With transition-state theory on r2SCAN+rVV10 (no better than guessing on published processes), we obtain for the initial uptake of MoO2Cl2 with no inhibitor on Ge(100)-(2×1) with H-Ge-Ge-H dimers versus OH-terminated amorphous HfO2 (6.7 groups/nm²) (precursor at 10 Pa) (remark: this method missed its lab check on sticking probabilities; first steps on ideal surfaces, not a film's selectivity; one patch of a glass that a learned potential made; the limits are for a further step that takes 1 s or no time; this approach missed its lab check on selectivity) a log10(uptake rate on H-terminated Ge / uptake rate on HfO2) at 250 °C (lower bound) of -10.4, a log10(uptake rate on H-terminated Ge / uptake rate on HfO2) at 400 °C (lower bound) of -8.8, a log10(uptake rate on H-terminated Ge / uptake rate on HfO2) at 550 °C (lower bound) of -7.8, an upper bound on log10 of the ratio of the uptake rate on H-terminated Ge to that on HfO2 at 250 °C of -8.3, an upper bound on log10 of the ratio of the uptake rate on H-terminated Ge to that on HfO2 at 400 °C of -7.4 and an upper bound on log10 of the ratio of the uptake rate on H-terminated Ge to that on HfO2 at 550 °C of -6.7.